DFT-r2SCAN run on CaLa₂Ni₄In₂ (C2/m) finished: average net Bader charge per Ca atom = 1.38 e, average net Bader charge per La atom = 1.24 e, average net Bader charge per Ni atom = -0.78 e, average net Bader charge per In atom = -0.36 e
DFT-r2SCAN run on Ta₂Ru₅Si (Pbam) finished: average net Bader charge per Ta atom = 1.46 e, average net Bader charge per Ru atom = -0.66 e, average net Bader charge per Si atom = 0.39 e
DFT-r2SCAN run on Co₃Al₄ (R3̄m) finished: average net Bader charge per Co atom = -2.44 e, average net Bader charge per Al atom = 1.83 e
DFT-r2SCAN run on SrIn₆Sn₄ (P6̄m2) finished: average net Bader charge per Sr atom = 1.38 e, average net Bader charge per In atom = 0.09 e, average net Bader charge per Sn atom = -0.47 e
DFT-r2SCAN run on Mg₂In (Pmmn) finished: average net Bader charge per Mg atom = 1.35 e, average net Bader charge per In atom = -2.70 e
DFT-r2SCAN run on LaIr₃P (I4mm) finished: average net Bader charge per La atom = 1.62 e, average net Bader charge per Ir atom = -0.55 e, average net Bader charge per P atom = 0.02 e
DFT-r2SCAN run on CePd₃As₂ (C2/m) finished: average net Bader charge per Ce atom = 1.63 e, average net Bader charge per Pd atom = -0.28 e, average net Bader charge per As atom = -0.39 e
r²SCAN+rVV10 run on dipotassium tetrabromozincate (P2₁) finished: average net Bader charge per K atom = 0.86 e, average net Bader charge per Zn atom = 1.00 e, average net Bader charge per Br atom = -0.68 e
DFT-r2SCAN run on ThReB₄ (Cmmm) finished: average net Bader charge per Th atom = 1.92 e, average net Bader charge per Re atom = 0.25 e, average net Bader charge per B atom = -0.54 e
DFT-r2SCAN run on ScHf₅Zr₃ (P6₃/mcm) finished: average net Bader charge per Sc atom = 1.34 e, average net Bader charge per Hf atom = -0.23 e, average net Bader charge per Zr atom = -0.07 e
DFT-r2SCAN run on Na₂Zr₄(AsO₄)₃(PO₄)₃ (R32) finished: average net Bader charge per Na atom = 0.92 e, average net Bader charge per Zr atom = 2.81 e, average net Bader charge per As atom = 2.94 e, average net Bader charge per P atom = 3.91 e, average net Bader charge per O atom = -1.40 e
r²SCAN+rVV10 run on MnNb2S6 (C2/m) finished: average net Bader charge per Mn atom = 0.99 e, average net Bader charge per Nb atom = 1.89 e, average net Bader charge per S atom = -0.80 e